Calculated properties

| Compound | Symmetry | System | Method | Remark | Result |
|---|---|---|---|---|---|
| a Ga dangling bond (backed by two As and one O) near the interface of Al2O3 on Ga-terminated GaAs(001) | - | 0.5 Å into the GaAs from interface 2, the lower cation-terminated (001) face of GaAs against Al2O3, total charge 0, reaction: Ga• + H2O → Ga-OH + H | r2SCAN | one path at one site in one model; the released atom ends up bonded, not free; not checked against measurements | energy at the top of the minimum-energy path relative to the unreacted neutral dangling bond and isolated H₂O 0.39 eV |
| the reaction SiCl* + H* → HCl* + Si* on Si-terminated NiSi2(111) | - | - | optB88-vdW//rev-vdW-DF2 | not checked against measurements | ΔE_rxn (species adsorbed separately) 0.84 eV |
| CsC8 | P6/mmm | r2SCAN structure | LAK | - | ρ₀λ product along a (constant mean free path approximation) 15.7 ×10⁻¹⁶ Ω m²; ρ₀λ product along c (constant mean free path approximation) 216 ×10⁻¹⁶ Ω m²; ρ_0λ from the directionally averaged conductivity in the constant-mean-free-path approximation 22.7 ×10⁻¹⁶ Ω m² |
| hexagonal beryllia (BeO) | P6₃mc | (0001) intrinsic stacking fault with ...ABABCACA... stacking | PBEsol on r²SCAN geometries | the same calculation in r2SCAN missed its lab check | planar fault energy 70.6 mJ/m² |
| gallium(III) arsenide (GaAs) | - | Coᵢ | r²SCAN with HSE06 band edges | a lower state may be missing; a further charge may be stable | highest thermodynamically stable charge state 1 e; lowest thermodynamically stable charge state 0.00 e |
| the reaction Ru(cymene)(tmm)* + O* → Ru(cyclo[C(C(CH3)2)CHCHC(CH3)CHCH])(tmm)* + OH* on Ru(0001) | - | cymene: p-cymene, tmm: trimethylenemethane | rev-vdW-DF2 | this method puts whole depositions too far uphill | ΔE_rxn (species adsorbed separately) -2.37 eV |
| α-quartz SiO₂(0001) with a geminal silanol density of 9.7 nm⁻² | - | I atom (bonded to Hf; one of 4 alike) of intact adsorbed HfI4, coverage = 0.70/nm2 | r²SCAN on r²SCAN+rVV10 geometries | - | ground-state Bader charge of I -0.49 e; I Bader charge (core-hole state, incl. hole charge) 0.14 e; adsorbate's uptake of Bader electrons in response to core ionisation (overstates the charge transfer) 0.09; peak-to-peak variation of the initial-state iodine 3d5/2 shift among like atoms 0.44 eV |
| H/O/TiN(111) with a full O layer on the next-layer N sites and an H:O ratio of 1:3, H sitting on O | - | reaction O-H* + AlMe2(OiPr) → O-AlMe2* + iPrOH (AlMe2(OiPr) = isopropoxodimethylaluminium), surface cell area 0.93 nm² | r²SCAN+rVV10 | - | product-state length of the newly formed Al–O bond 1.74 angstrom |
| Al_Si in the TiN(001)/a-SiO₂/TiN(001) stack with 1.7 excess O per nm² | - | 2.1 Å from the terminating plane of the electrode at interface 1, local bonding 1 N + 3 O, density per area 8.6×10¹³ cm⁻² | r2SCAN | one site in one model; not checked against measurements | formation energy at the electrode's Fermi level (against fcc Al and Si) -1.48 eV |
| native oxide of tungsten, modeled as amorphous WO₃ with 4.1 OH per nm² | - | reaction O-H* + MoO2Cl2 → O-MoOCl2(OH)*, surface cell area 1.46 nm² | r²SCAN+rVV10 | one patch of a glass that a learned potential made | net Bader charge of the reacting H atom at the TS 0.66 e; net Bader charge of the reacting Mo atom at the TS 2.59 e |
| polar o-phase (Pca21) Hf₀.₅Zr₀.₅O₂ (001) film with 8 layers of metal ions and vacuum on both sides | - | polarization along c, alternating Hf and Zr planes, 1×2 supercell, 1 O²⁻ moved from the negative to the positive surface per 53 Å² cell | PBEsol on r²SCAN+rVV10 geometries | not checked against measurements; rough, as the bare film leaves this phase | surface charge-pair formation energy E_f with respect to the clean film (per pair, negative when favoured) 1.522 eV |
| rutile titania | - | Bᵢ | r²SCAN with HSE06 band edges + a polaron self-interaction correction | a lower state may be missing | zero-phonon line for hole capture in charge state +2 3.23 eV; lattice relaxation energy for hole capture by the +2 charge state 0.70 eV; avg. phonon energy (h⁺ capture at q = +2) 84 meV; lower bound on the Huang–Rhys factor S for hole capture in charge state +2 8.4; classical activation barrier to radiationless hole capture at a centre of charge +2 2.27 eV; luminescence band width at 300 K for capture of a hole by the defect with charge +2 0.59 eV |
| pristine p(2×2)-reconstructed Si(100) with buckled dimers | - | O atom (bonded to C; one of 4 alike) of intact adsorbed Cr(CO)6, coverage = 0.85/nm2 | r²SCAN ΔSCF on r²SCAN+rVV10 geometries | its lab check passed, but had no case like this; less sure, as electrons probably drifted into a level that the hole pulls down | O 1s core-electron binding energy (CEBE) from the adsorbate-free substrate's vacuum level on a scale anchored to one measured line 538.61 eV |
| am-InGaZnO₄ | - | Zn atom (bonded to 4 O; 3.76 Å from the defect) at an O vacancy holding one H (charge +1; as H on metal; the missing O was bonded to 3 In and 1 Zn; nearest metals Zn at 1.8 Å, In at 2.1 Å, In at 2.4 Å, In at 2.5 Å and Ga at 3.6 Å) | HSE06 on r²SCAN geometries | such values missed their lab check; a learned potential made the glass | QCC C_Q for Zn-67 18.6 MHz |
| alpha-aluminium oxide | R3̄c | Fe_Al, charge +2, spin 3/2, about C3 symmetry, nucleus: Fe with 6 O at 1.80 to 1.91 Å, part of the defect and with the most spin | DD-PBE0 on HSE06 geometries | transition-metal guests' couplings missed their lab check; the orbital term is left out, and may be large | A_iso(⁵⁷Fe) -14.2 MHz; ⁵⁷Fe dipolar hyperfine parameter A_dip (A∥ = A_iso + 2A_dip) 0.07 MHz |
| AlN(0001) with every outermost Al atom capped, 75% by NH₂ and 25% by NH₃ | - | reaction N-H* + MoO2(acac)2 → N-MoO2(acac)* + Hacac (MoO2(acac)2 = bis(acetylacetonato)dioxomolybdenum), surface cell area 1.00 nm² | ωB97M-V//r²SCAN+rVV10 | not checked against measurements; other bonds change too; the polar slab has an unscreened field | ΔE_rxn (separated reactants → separated products) 0.02 eV |
| 180° domain wall on (010) in ferroelectric orthorhombic Pca2_1 HfO₂ with La substituted for Hf at the wall | - | with the tetragonal pattern kept and the polar layers in register, at -1% biaxial strain across the polar axis, charge -1, defect at (0, 0, 0) of the non-polar parent's cell, one defect per 53 Å² of wall, wall moving with oxygen staying in its cation tetrahedron | PBEsol on r²SCAN+rVV10 geometries | not checked against measurements | domain-wall motion barrier without the defect, for the same wall area 0.182 eV |
| amorphous In2O3 | - | O atom (bonded to 3 In at 2.03 to 2.22 Å), defect-free, quenched sample 1 | r²SCAN with semicore states | such values missed their lab check; a learned potential made the glass | electric quadrupole coupling constant C_Q of the O-17 nucleus 2.35 MHz |
| gas-phase reaction SiH3(OiPr) → SiH3 + OiPr | - | - | a collision-limit estimate on ωB97M-V//PBE0-D3(BJ) | not checked against measurements | upper-limit estimate of log10(k_∞ / s⁻¹) at T = 200 °C -33.0; upper-limit estimate of log10(k_∞ / s⁻¹) at T = 300 °C -24.0; upper-limit estimate of log10(k_∞ / s⁻¹) at T = 400 °C -17.7 |
| substitutional F on the O site in amorphous In-Ga-O (In:Ga = 1:5) | - | site: O, original bonds: O–Ga 1.87 Å, O–Ga 1.91 Å, O–Ga 1.92 Å | HISS | a learned potential made the glass; not checked against measurements; one site in one model; includes a lasting rearrangement of the glass | E_CBM - E(1+/1−) -0.34 eV |
| reaction W(CH₃)₆(g) + 2 SiH₃N(CH₃)₂(g) → WSi₂(s) + 2 CH₃NCH₂(g) + 4 H₂(g) + 6 CH₃(g) | - | - | r²SCAN+rVV10//rev-vdW-DF2 | this method missed its lab check, putting depositions too far uphill | ΔE_elec of reaction 8.49 eV; thermodynamic driving force as ΔG of reaction at 200 °C, each gas at 1 bar 1.49 eV; thermodynamic driving force as ΔG of reaction at 300 °C, each gas at 1 bar 0.25 eV; thermodynamic driving force as ΔG of reaction at 400 °C, each gas at 1 bar -0.99 eV |
| atomic F adsorbed on W(110), with half a layer of O in threefold hollows (2×1) | - | coverage 0.88 per nm² | r²SCAN+rVV10 | - | closest bonding distance of adsorbate F to surface W 2.08 angstrom |
| baddeleyite-type hafnium dioxide | - | Hg_Hf, μ_tot(q = -3) = 1 μB, μ_tot(q = -4) = 0 μB, q = -3 in a metastable atomic configuration | HSE06 | one charge is never the lowest (negative U); it has rearranged away from the named sites; such energies were too low in their lab check | vertical emission energy for radiative electron capture at charge state -3 0.25 eV; E_abs for electron photoemission to the conduction band from q = -4 (vertical) 3.17 eV |
| thermal RhSi ALD (first pulse: Rh(CH₂CHCH₂)₃, second pulse: SiH₄, substrate: Si-terminated RhSi(011), prototype: MnP, axes: b < a < c) | - | doses: 10 Pa for 2 s then 100 Pa for 10 s, with 5 s purges | a mean-field microkinetic model on optB88-vdW//rev-vdW-DF2 (worse than guessing on published processes) | this model missed its lab check; growth from the precursor alone may be false; the precursor already loosens a ligand as it lands; the model has no sink for the precursor's carbon, so any that stays limits growth; unlimited, CVD-like growth from an endless supply of gas, with solid C favoured | net per-cycle Rh growth at 400 °C 6.2 atoms/nm²; net per-cycle Si growth at 400 °C 8.3 atoms/nm² |